spinel zinc indate
functional: derived from HSE06, and from the study of doping limits (r2SCAN, against HSE06's band edges)
doping-limit window width: 1.81 eV

Ba2Cu2LaO8Ta (space group P4/mmm, no. 123)
functional: r2SCAN
computed smallest valence-to-conduction band separation at the same k-point: 0.99 eV

(111) B3Co10Fe surface (space group Fm-3m, no. 225)
functional: r2SCAN
surface energy σ: 2.44 J/m2

AuNa2Sb2 (space group Cmcm, no. 63)
functional: r2SCAN+rVV10
D_calc: 6.04 g cm⁻³
cohesive energy per atom: 2.65 eV per atom
density of states at the Fermi level: 0.26 per eV per atom